Calculated properties

[GGA-PBE] (100)-oriented Ge1 Ni2 Si1 surface [P2_1], 18.2 Å thick film: D(E) averaged from about 0.2 eV below to about 0.2 eV above EF = 0.377 states/eV per atom
[GGA-PBEsol] PtCoO2 [R-3m], (11-20) surface, 7.0 Å film: mean nearest-neighbour distance = 1.885 angstrom, z_max − z_min of the slab's atomic positions = 5.589 angstrom, closest atom–atom distance = 1.838 angstrom
[r²SCAN] ScZnAlO4 [R3m], (11-20) surface, 8.0 Å film: ionization energy = 6.1 eV
[PBE+D3(BJ)] Mo2 S3 Se1 [C2/m], two-dimensional (2D) nanosheet, 1 monolayer: energy of cleavage = 0.5 J m⁻²
[LDA] Hf5Si3 [P63/mcm]: D(E) averaged from about 0.4 eV below to about 0.4 eV above EF = 0.501 states/eV per atom
[GGA-PBE] N2 Si1 Zn1 [R3m], neutral O interstitial (O_i), 28 atoms per supercell, pure elements as reference (remark: doubtful: it includes the strain energy of another functional's geometry): E_f = 0.2 eV
[GGA-PBE] Hf1 Si8 Ti3 W3 Zr1 [Pmm2]: average distance from Hf to its 12 nearest neighbors = 2.906 angstrom
[GGA-PBEsol] (110)-oriented As2 Ni1 Te2 Zn1 surface [Pmn2_1], 8.2 Å thick film: ionization energy = 4.9 eV
[GGA-PBE] Al2 Ga1 O6 Ti1 [R3] (remark: doubtful: it includes the strain energy of another functional's geometry): formation energy referenced to the R3 phases of TiAl3O6 and TiGa3O6 = 11.35 meV/atom
[PBE+D3(BJ)] Hf1 S1 Se1 [P3m1], substitutional Y impurity at the Hf site (Y_Hf), site fraction 1/9: lattice parameter a = 3.687 angstrom, lattice constant c = 5.868 angstrom, mean dopant-site bond length (CN = 6) = 2.740 angstrom, atomic volume change ΔΩ/Ω0 = 0.727 %
[GGA-PBE] (100)-oriented As1 Nb1 Si1 surface [P4/nmm], 7.0 Å thick film: mean nearest-neighbour distance = 2.578 angstrom, z_max − z_min of the slab's atomic positions = 5.223 angstrom, closest atom–atom distance = 2.449 angstrom
[r2SCAN+D3(BJ)] Mo3 S4 Se1 Te1 [Cm]: lattice parameter a = 13.06 angstrom, b-axis length = 3.252 angstrom, lattice constant c = 9.973 angstrom, mass density = 5.840 g/cc, mean nearest-neighbour distance = 2.444 angstrom, β (conventional cell) = 123.3 degrees
[optB86b-vdW] TiSnW2S4Se4, sheet (remark: doubtful: it includes the strain energy of another functional's geometry): alloy formation energy referenced to the corresponding TiWS2Se2 and SnWS2Se2 sheets = 41.92 meV/atom
[r²SCAN] Al2 Ga1 In1 Sb4 [P222], substitutional Ti impurity at the Al site (Ti_Al) (6-fold site), site fraction 1/8: D(E) averaged from about 0.4 eV below to about 0.4 eV above EF = 0.405 states/eV per atom
[PET-OMAD-S (machine-learned potential)] (100)-oriented Hf1 O4 Ti1 surface [I-4m2], 5.9 Å thick film: E_surf = 0.9 J m⁻²
[MACE-MPA-0 (machine-learned potential)] Al2 Ga1 Gd1 O6 [Cm]: bulk modulus = 143 GPa
[LDA] Cl4 Hf1 [P2/c] (remark: doubtful: it includes the strain energy of another functional's geometry): enthalpy of formation = -2.0 eV atom⁻¹ [expt.: formation enthalpy = -233.9 kcal/mol]
[PET-OMat-S (machine-learned potential)] FeB4 [Pnnm], (010) surface, 10.6 Å film: E_surf = 3.8 J m⁻²
[PBE+D3] willemite-II Si3N4 [I-43d], O substituting for N, 1 in 16 (remark: doubtful: it includes the strain energy of another functional's geometry): energy of substitution = 0.9 eV
[GGA-PBEsol] (010)-oriented Ge1 Mo1 Si3 W1 surface [Amm2], 6.8 Å thick film: E_surf = 2.3 J m⁻²
[GGA-PBEsol] (101)-oriented Ge1 Hf2 surface [I4/mcm], 4.1 Å thick film: vacuum work function = 3.8 eV
[GGA-PBE] CoFe [Cmmm], (010) surface, 8.0 Å film: D(E) averaged from about 0.2 eV below to about 0.2 eV above EF = 1.054 states/eV per atom, spin polarisation in the vicinity of the Fermi level = -69.89 %, highest spin moment of any atom = 2.750 Bohr magnetons
[HSE] MoSTe [P-3m1], sheet, 3 layers: calculated min. direct gap = 1.884 eV
[SevenNet-l3i5 (machine-learned potential)] C1 N2 Nb3 [P-6m2]: enthalpy of formation = -0.7 eV atom⁻¹